We ran r²SCAN+U shifted to the HSE06 gap on WPO5 [P212121] and found that its refractive index along the a axis at 589 nm is 0.94, its n (E ∥ b, λ = 589 nm) is 0.58 and its refractive index n in the crystallographic c direction at λ = 589 nm is 0.59. When K2CdZrO4 [P2/m] is calculated with r²SCAN shifted to the HSE06 gap, the index of refraction at 589 nm almost perpendicular to the ab-plane is 1.86, the n (E ∥ b, λ = 589 nm) is 1.97 and the RI at 589 nm (vibration direction 10° from a) is 1.99. We ran DFT (r2SCAN) on Mg8Mn [I4/mmm] and found that its ρλ along the worst axis is 12.1 ×10⁻¹⁶ Ω m² and its current spin polarization is 26 %. We ran DFT (r2SCAN) on La3Ag2Al [P4/mmm] (remark: metallic, and in good metals electrons carry most of the heat) and found that its bulk/shear modulus ratio is 2.59, its longitudinal sound velocity v_L is 3.48 km s⁻¹, its sound velocity v_T (shear mode) is 1.76 km s⁻¹, its average sound speed v_avg is 1.97 km s⁻¹, its Debye temperature T_D is 194 K and its minimal lattice thermal conductivity (k_min) is 0.42 W m-1 K-1. We ran r²SCAN+rVV10 on TlI-type SnS and found that its effective mass of electrons along the crystallographic b axis is 0.093 m0, its effective electron mass in the c direction is 0.67 m0 and its effective electron mass in the a direction is 0.79 m0. In experiments on SnS (Pnma), the electron mass is 0.45 m_e (density-of-states, approximate). When Ba2RhPt3Sb4 [P-4m2] is calculated with DFT (r2SCAN), the CIELAB lightness L* is 72, the a* (CIELAB colour) is -2, the CIELAB yellow-blue coordinate b* is 8 and the CIE 1976 a,b chroma is 8. When Ba2SbI [R-3m] is calculated with r²SCAN+rVV10, the principal component of the electric field gradient at the barium site is 3.96 ×10²¹ V/m², the EFG asymmetry parameter η at the Ba site is 0.00, the unsigned quadrupole coupling constant (QCC) of Ba is 22.6 MHz, the highest-frequency Ba NQR line is 11.3 MHz, the principal component of the electric field gradient at the antimony site is 4.88 ×10²¹ V/m² and the EFG asymmetry parameter η at the Sb site is 0.00. We ran DFT (r2SCAN) on Zr2Co3Ni [R-3m] and found that its principal component of the electric field gradient at the zirconium site is -1.68 ×10²¹ V/m², its EFG asymmetry parameter η at the Zr site is 0.00, its unsigned quadrupole coupling constant (QCC) of Zr is 7.14 MHz, its highest-frequency Zr NQR line is 2.14 MHz, its principal component of the electric field gradient at the cobalt site is 1.87 ×10²¹ V/m² and its EFG asymmetry parameter η at the Co site is 0.77. We ran r²SCAN+rVV10 on Cs2SbCl7 [Fm-3m] and found that its energy above the convex hull is 76 meV per atom, its atomization energy per atom is 2.86 eV per atom, its theoretical density is 3.31 g/cm³ and its spin-orbit-corrected formation energy per atom is -1.504 eV per atom. When Na3Sr2EuBiP2 [Amm2] is calculated with r²SCAN+rVV10, the E_f is -0.9 eV per atom. When K2AgCu2Cl6 [C2/m] is calculated with r²SCAN+U+rVV10, the imaginary part of the dielectric constant due to interband transitions at 3 eV is 0.19 and the imaginary part of the dielectric constant due to interband transitions at 5 eV is 1.1. We ran DFT (r2SCAN) on Zr3Mn2Al [P4/mmm] and found that its 450 nm reflectance is 51 %, its 550 nm reflectance is 60 %, its 633 nm reflectance is 61 % and its 650 nm reflectance is 62 %.